crystal	space group	system	theory	remark	result
α-quartz SiO₂	P3₂21, trigonal	vacancy–H complex (Vac(Si)–Hᵢ), charge -2, spin 1/2, about C1 symmetry, nucleus: O with 1 Si at 1.64 Å, with the most spin	DD-PBE0 on HSE06 geometries	-	isotropic ¹⁷O hyperfine constant A_iso -58.2 MHz; oxygen-17 anisotropic hyperfine constant b, defined by A∥ = a + 2b -139 MHz; ¹⁷O quadrupolar coupling constant C_Q -14.1 MHz; N↑ − N↓ in the atom's Voronoi cell 0.915 electrons
monoclinic HfO₂	-	Ni in an interstitial position, charge +3, spin 1/2, about C1 symmetry, nucleus: O with 1 Ni at 1.83 Å and 3 Hf at 2.18 to 2.28 Å, 1.83 Å from the atom with the most spin	r2SCAN on HSE06 geometries	in a test radical the isotropic part was over 25% off the all-electron value	isotropic ¹⁷O hyperfine constant A_iso -3.44 MHz; oxygen-17 anisotropic hyperfine constant b, defined by A∥ = a + 2b 3.40 MHz
α-Al2O3	R-3c	C on O's site next to N on O's site, charge +2, spin 1/2, about C1 symmetry, nucleus: O with 1 C at 1.49 Å and 3 Al at 1.87 to 2.09 Å, 1.49 Å from the atom with the most spin	PBEsol on HSE06 geometries	-	isotropic ¹⁷O hyperfine constant A_iso -2.73 MHz; oxygen-17 anisotropic hyperfine constant b, defined by A∥ = a + 2b -9.85 MHz; ¹⁷O quadrupolar coupling constant C_Q -7.21 MHz; N↑ − N↓ in the atom's Voronoi cell 0.054 electrons